Simulation summary

Formula, Space group, System, Functional, Remark, ω_max(Γ) [cm^-1]
MgPb5ZnTe7, R3m, on the lattice of MgCd5ZnTe7, GGA-PBEsol, without LO-TO splitting, 265
Ag4S3O3, P1, "+2% biaxial strain in the (100) plane, other dimensions held", r²SCAN, without LO-TO splitting, 512
Fe2Si, P-3m1, -, GGA-PBEsol, without LO-TO splitting, 373
RbMgBiBr6, P312, -, HSE, without LO-TO splitting, 232